First-principles data

amorphous SiO2/HfO2 with an oxide layer of 75% P and 25% Ge by DFT-r2SCAN (remark: a learned potential made the glass) → energy per cation from its crystalline oxide -0.499 eV